Calculated properties

Crystal & Case & Theory & Remark & Transition level above valence band of amorphous InGaZnO4 (+3/+1) [eV] \\
\hline
oxygen-vacancy–hydrogen complex near the interface of an amorphous SiO2 film on amorphous InGaZnO4 & z = 6.3 Å into amorphous InGaZnO4, with z = 0 at interface 2 & HSE06 & one site in one model; one charge is only metastable; the glass itself may hold the carrier; the passivant doesn't stay bonded at the defect; an unsure charge correction; this method missed its lab check & 2.88 \\